Calculated properties

## MgHgS2 (space group Cm)
HSE06 results
atomic volume: 24.2 Å^3/atom

## Ba2I3Br (space group P-4m2)
rVV10 results
atomic volume: 45.1 Å^3/atom

## La2RuCuC (space group P4/mmm)
r2SCAN+rVV10 results
atomic volume: 21.5 Å^3/atom

## SrIrSn (space group P4/nmm)
PBEsol results
atomic volume: 24.9 Å^3/atom

## La2Al3Ge (space group Pmm2)
r2SCAN results
atomic volume: 24.6 Å^3/atom

## BaPb2Te3 (space group P-3m1)
rVV10+SOC results
atomic volume: 38.5 Å^3/atom

## Re3S3SeTe2 (space group Cm)
rVV10 results
atomic volume: 21.8 Å^3/atom

## RbAg2F3 (space group Immm)
LDA results
atomic volume: 15.7 Å^3/atom